Computed values

Compound & Symmetry & Case & Theory & Remark & Result \\
\hline
KNaPrTaO5 & P4/nmm & - & r2SCAN & without LO-TO splitting & top zone-centre optical mode 824 cm⁻¹ \\
In2VO5 & Pna2_1 & at 300 K & r2SCAN+U & - & upper cut-off frequency enclosing 50% of the integrated spectral thermal conductivity κ(ω) 57 cm⁻¹; upper cut-off frequency enclosing 90% of the integrated spectral thermal conductivity κ(ω) 176 cm⁻¹ \\